Computed values

r2SCAN+rVV10 gives an isolated slab with 4 metal-atom layers built from bulk ferroelectric Pca21 Hf0.5Zr0.5O2 in the (111) orientation (P ∥ c, alt. Hf/Zr planes, 1×2 cell, 1 O²⁻ per 91 Å² relocated from (−) face to (+) face) (remark: not checked against measurements) a surface stress along the cell's 7.14 Å edge (positive if tensile) of 4.05 N/m, a surface stress perpendicular to the cell's 7.14 Å edge (positive if tensile) of 3.90 N/m and a magnitude of the shear surface stress along the cell's 7.14 Å edge of 0.67 N/m.